According to PBEsol, rutile TiO2 with 2 Y for Ti and 1 O vacancy in 8 formula units (lowest arrangement found, (101) film clamped to the lattice of RuO2, space group P1, the ideal rutile cell's axes) (remark: not checked against measurements; the rutile cell is partly reconstructed; the cell is polar, so this may be a frozen ferroelectric's response; undoped rutile TiO2 comes out much too soft; includes local shifts around the defects) has an ionic polarization from formal charges of 30.9 μC/cm². At the PBEsol on HSE06 geometries level, substitutional Cu (CuC) in diamond (C) (charge +1, spin 1, about C3v symmetry, nucleus: C with 3 C at 1.50 Å and 1 Cu at 1.82 Å, 1.82 Å from the atom with the most spin) shows an isotropic ¹³C hyperfine coupling a of -1.33 MHz, an axial ¹³C hyperfine coupling b (A∥ = a + 2b) of -0.22 MHz and a net spin on the atom (in its Voronoi cell) of 0.007 electrons. According to RPBE//rev-vdW-DF2, OC(O)CC(O)CF2O(ads) → OC(O)CC(O)CFO(ads) + F(ads) on the Cu(111) surface (remark: not checked against measurements) has a reaction energy (each species adsorbed separately) of -1.02 eV. According to PBEsol, r-TiO2 (rutile phase) (coherent (101) epitaxy on WO2, film symmetry P1, undistorted rutile basis, one domain at 0 K with the strain frozen) (remark: the same calculation in r2SCAN+rVV10 missed its lab check; r2SCAN+rVV10 missed a lab check of how strain shifts anatase's soft mode; undoped rutile TiO2 comes out much too soft) has a polarization induced by 1 MV/cm (normal to the film, in the softer sense) of 9.13 μC/cm² and an energy density stored at 1 MV/cm (normal to the film, in the softer sense) of 4.59 J/cm³. At the PBE0-D3(BJ)//ωB97X-D3(BJ) level, the gas-phase dissociative electron attachment e⁻ + AlH2(NHtBu) → AlH2⁻ + NHtBu (remark: not checked against measurements) shows a thermochemical threshold energy at 0 K of 3.16 eV. At the ωB97M-V//ωB97X-D3(BJ) level, O⁻ production by DEA to gas-phase RhOBr with RhBr as the neutral fragment (remark: not checked against measurements; unsure, as CCSD(T) disagrees) shows a thermochemical threshold energy at 0 K of 2.02 eV. According to ωB97X-D3(BJ), gaseous OsO3F (name: fluorotrioxoosmium) has a zero-point energy of 0.313 eV, a lowest harmonic wavenumber of 160 cm-1 and a highest harmonic wavenumber of 1080 cm-1. At the PBEsol (partly with r²SCAN force constants) + T-matrix and Boltzmann transport level, an As-for-O substitution (AsO) in periclase (MgO) (uncharged, spin moment 1 μ_B per defect, 1e20 defects per cm³) (remark: the same calculation in r2SCAN missed its lab check; leaves out scattering by the defect's spin or reorientation; sensitive to a small gap between the defect's levels) shows a mean phonon-defect scattering rate from the mass change alone (2 THz) of 0.70 ns⁻¹, a mean phonon-defect scattering rate from the mass change alone (3 THz) of 5.0 ns⁻¹, a mean phonon-defect scattering rate from the mass change alone (4 THz) of 30 ns⁻¹, a mean phonon-defect scattering rate from the mass change alone (6 THz) of 160 ns⁻¹, a mean phonon-defect scattering rate from the mass change alone (8 THz) of 27 ns⁻¹ and a mean phonon-defect scattering rate from the mass change alone (12 THz) of 20 ns⁻¹. At the harmonic transition-state theory on RPBE//rev-vdW-DF2 level, MoOCl4* dissociation to MoCl4* + O* on H/Mo(110) with 10.7 H atoms/nm² (lateral cell area: 1.12 nm²) (remark: an adsorbed state may be short-lived; it may split as it lands; the layer rearranges into a higher form than its reference, and a lower one may exist; no saddle, as the path falls straight to the products; may be too fast, as any rise to the separated fragments isn't counted) shows a log10 of the forward rate constant in s⁻¹ (200 °C) of 10.3, a log10 of the forward rate constant in s⁻¹ (300 °C) of 10.7 and a log10 of the forward rate constant in s⁻¹ (400 °C) of 10.9. At the r²SCAN + one-dimensional multiphonon theory with HSE06 coupling level, the F–vacancy complex (FC–VSi) in 4H-SiC in P6_3mc (C on h and Si on k, m = 0 μB at charge -1, m = 1 μB at charge -2, q = -2 in a metastable configuration) (remark: a lower electronic state was found; such values missed their lab check badly, and real capture can be far faster) shows a direct multiphonon capture cross-section at 300 K (electron capture at charge -1) of 3.2e-17 cm². According to PBEsol, θ-CuAl2 (geometry optimized at the r²SCAN level) has a mean Fermi velocity of 11.7 ×10⁵ m/s. At the PBE0-D3(BJ)//ωB97X-D3(BJ) level, the splitting of a free IrClBr molecule into neutral IrCl and Br fragments (remark: not checked against measurements; includes a large, rough spin-orbit shift) shows a bond dissociation energy at 0 K of 3.52 eV. According to HISS, a Hf-site vacancy (VHf) in ferroelectric orthorhombic HfO2 (μ_tot(q = -2) = 0 μB, μ_tot(q = -3) = 1 μB, q = -3 in a metastable atomic configuration) (remark: a lower electronic state was found; one charge is never the lowest (negative U); from an extrapolated curve; such values missed their lab check) has a relaxation energy (charge -3, from the geometry of charge -2) of 5.16 eV. At the HSE06 on r²SCAN geometries level, an O atom (bonded to 1 Ga and 2 Zn; 2.94 Å from the defect) at interstitial H (charge +1; as a hydroxyl; nearest metals Zn at 2.4 Å, Zn at 2.4 Å, Zn at 2.5 Å, Ga at 2.6 Å and Ga at 2.7 Å) in gallium zinc oxide (amorphous, 1 Ga per 1 Zn) (remark: such values missed their lab check; a learned potential made the glass; includes a lasting rearrangement of the glass) shows a quadrupole coupling C_Q of ¹⁷O of 5.43 MHz. At the ωB97M-V/SMD//B3LYP-D4 level, NH3-mediated hydrolytic Ge–Ge scission of Ge(GeH3)(OH)2-GeH3, a cluster model for germanium, in water (3 additional explicit H₂O, etchant at 1 mol L⁻¹, associative reaction path) (remark: this method missed its lab check; ωB97M-V's barriers for Ge and SiGe are far above those from measured etch rates) shows a Gibbs energy barrier at 25 °C (largest rise from the reactants or any minimum reached first) of 105.8 kJ/mol, a log10 of the Eyring rate per bond in s⁻¹ (25 °C, 1 mol/L of etchant) of -5.7 and a log10 of the second-order Eyring rate constant per bond in L mol⁻¹ s⁻¹ (25 °C, dilute limit) of -5.7. According to r²SCAN on HSE06 geometries, interstitial N in wurtzite AlN in P63mc (charge +2, spin 1/2, about C1 symmetry, nucleus: Al with 4 N at 1.86 to 1.90 Å, 4.46 Å from the atom with the most spin) has a quadrupole coupling eQVzz/h of ²⁷Al of -4.06 MHz and a net spin on the atom (in its Voronoi cell) of 0.004 electrons. At the scalar-relativistic r²SCAN level, the Zr–Cs pair (neutral atoms, isolated) (unrestricted formalism, lowest electronic state obtained) shows a net number of unpaired spins (1.4 Å apart) of 5, a net number of unpaired spins (1.5 Å apart) of 5, a net number of unpaired spins (1.6 Å apart) of 5, a net number of unpaired spins (1.8 Å apart) of 3, a net number of unpaired spins (2 Å apart) of 3 and a net number of unpaired spins (2.2 Å apart) of 3. According to RPBE on rescaled r²SCAN geometries, an unsupported (010) film with a thickness of 1.17 nm, made of NiSi (nickel silicide) in Pnma (7 atomic layers thick, top surface covered by an ordered hydrogen overlayer at 3.5 atoms nm⁻², T = 300 K, current ∥ [001]) (remark: not checked against measurements) has a ballistic conductance per width of 5.37 G₀/nm, a ballistic conductance per cross-sectional area of 0.351 ×10¹⁵ S/m², a ratio to the bulk's ballistic conductance per area of 0.716, a ratio to the bulk's conductivity (at the same constant relaxation time) of 0.401 and a ratio to the clean film's ballistic conductance (along the same crystal direction) of 0.790. According to DD-r²SCAN, the H–O complex (H_i–O_i) in alpha-quartz SiO2 in P3_221 (μ_tot(q = 0) = 1 μB, μ_tot(q = -1) = 0 μB, q = -1 in a metastable atomic configuration) (remark: such values missed their lab check) has a vertical emission energy if radiative (electron capture at charge 0) of 2.80 eV, a vertical photoionization energy (electron release from charge -1) of 7.90 eV, a vertical emission energy if radiative (hole capture at charge -1) of 2.68 eV and a vertical photoionization energy (hole release from charge 0) of 7.78 eV. According to ωB97M-V//ωB97X-D3(BJ), the gas-phase dissociation CoCp(C2H4)2 → Co(C2H4)2 + Cp (remark: not checked against measurements; the double hybrid and the other functionals disagree; spin-contaminated) has a bond dissociation energy at 0 K of 2.73 eV. At the r²SCAN ΔSCF on r²SCAN+rVV10 geometries level, a surface Zr atom (bonded to 6 O, and to N of the adsorbate; 0.9 Å below the adsorbate-free surface's top heavy atom; one of 3 alike) beside the adsorbed product of the step Hf(NMe2)4 → Hf(NMe2)3* + NMe2* on ZrO2(-111) (monoclinic, clean surface) (areal coverage of 0.75 per square nanometer) (remark: its lab check passed, but had no case like this; the product may have lower forms; less sure for a transition metal in a compound) shows a core-level Zr 3d5/2 binding-energy shift (relative to the substrate's own line) of -0.14 eV, an initial-state part of the Zr 3d5/2 shift (relative to the substrate's own line) of -0.09 eV and a final-state (screening) part of the Zr 3d5/2 shift (relative to the substrate's own line) of -0.05 eV. At the binary-encounter-Bethe (BEB) theory on Hartree-Fock orbitals with an ωB97M-V threshold level, gaseous GeH3F (name: fluorogermane) shows a peak total electron-impact ionization cross section of 5.14 Å². According to r²SCAN, an O atom (bonded to 4 In; 2.99 Å from the defect) at an O vacancy holding one H (charge -1; as H on metal; the missing O was bonded to 2 In and 1 Ga; nearest metals In at 1.7 Å, In at 1.8 Å, In at 2.1 Å, In at 3.0 Å and In at 3.6 Å) in amorphous mixed oxide of indium, gallium and zinc in the atomic proportions 4:1:1 (remark: not checked against measurements; a learned potential made the glass; it may ionize in a larger cell; metals trap two of the electrons, and in HSE06 such forms are almost never as stable as charge +1; without the cell's charged background, about 0.2 eV higher per unit of positive charge; with the core hole its sign may differ) has an initial-state O 1s binding-energy shift (relative to its element's mean in the defect-free film) of 0.12 eV and an initial-state O 1s binding-energy shift (relative to the same atom without the defect) of -0.07 eV. According to r²SCAN+rVV10, a free-standing (101) film of 6 cation layers cut from tetragonal (P42/nmc) ZrO2 (indexed on a 3.6 × 3.6 × 5.2 Å cell, bare, doped with 1 Ti for Zr per 45 Å² cell, dopants in the second cation layer) (remark: not checked against measurements; the k-mesh can miss a band edge) has an ionisation energy (face near the dopants) of 7.12 eV, an ionisation energy (far face) of 7.12 eV, an electron affinity (face near the dopants) of 3.62 eV, an electron affinity (far face) of 3.62 eV and a calculated band gap (counting any surface states) of 3.50 eV.